Calculated properties

Crystal  Case  Method  Remark  Log10 of the net rate per site in s⁻¹, ignoring competing reactions (150 °C)  Log10 of the net rate per site in s⁻¹, ignoring competing reactions (250 °C)  Log10 of the net rate per site in s⁻¹, ignoring competing reactions (350 °C)  Log10 of the net rate per site in s⁻¹, ignoring competing reactions (450 °C)
bare Ru(0001)  reaction Mo(NtBu)2(NMe2)2 → C12H29MoN4* + H* (by C-H scission; Mo(NtBu)2(NMe2)2 = bis(tert-butylimido)bis(dimethylamido)molybdenum), 1.57 nm² cell, gas at 10 Pa  transition-state theory on optB88-vdW//r²SCAN+rVV10  r2SCAN+rVV10 missed its lab check on sticking probabilities; with estimated vibrations  4.2  4.1  4.1  4.0